Crystal, System, Functional, Remark, Result
"fluorinated m-HfO2(-111), F areal density 18.3 × 10¹⁴ cm⁻²", "ligand transfer F* + SnCl4 → Cl* + SnFCl3, which hands Cl to a top Hf atom (originally bonded to 5 F and 3 O), surface area of 1.31 nm² per cell", r2SCAN+rVV10, "not checked against measurements; the starting site has a lower form; the surface is metastable, as it has a lower form", "E_ads before reaction (negative = bound) -0.56 eV; energy of reaction between the separated reactants and the separated products 0.75 eV; final-state energy before desorption, relative to the separated reactants -0.51 eV; E_des(product) 1.26 eV"
MgF2(110), "ligand transfer F* + Ga(NMe2)3 → NMe2* + GaF(NMe2)2, which hands NMe2 to a top Mg atom (originally bonded to 5 F), 1.58 nm² cell", HSE06-D3(BJ)//r2SCAN+rVV10, not checked against measurements, "E_ads before reaction (negative = bound) -2.20 eV; energy of reaction between the separated reactants and the separated products 1.71 eV; final-state energy before desorption, relative to the separated reactants -0.48 eV; E_des(product) 2.19 eV"
α-cristobalite SiO2(101) with a single-silanol density of 4.9 nm⁻², "reaction O-Si(NMe2)3* + NH3 → O-Si(NH2)(NMe2)2* + HNMe2 (co-reactant's ligand exchange; following O-H* + Si(NMe2)4 → O-Si(NMe2)3* + HNMe2; the grafted Si is bonded to one O of the surface), in-plane supercell area of 1.63 nm²", rev-vdW-DF2//r2SCAN+rVV10, not checked against measurements, "adsorption energy E_ads of the reactant (negative = exothermic) -0.65 eV; net energy change from isolated reactants to isolated products -0.02 eV; energy of reaction ΔE_r at the most favourable site studied (reactants and products both separated) -0.12 eV; reaction energy ΔE from non-interacting reactants to adsorbed products, desorption not included -0.57 eV; ΔE_des (gaseous product) 0.56 eV"
otherwise hydrogen-covered InN(0001) surface, "reaction GaCH3(g) + NH2* → NH(GaH(CH3))* (insertion in a surface bond) at a surface In atom, H on 3 of every 4 surface atoms, including a neighbouring In, 1.30 nm² slab cell", RPBE//r2SCAN+rVV10, not checked against measurements; its electronic state is in doubt; the path was followed in a higher electronic state; the surface has already gained unpaired spins; the surface rearranged as it relaxed, E_ads before reaction (negative = bound) -1.69 eV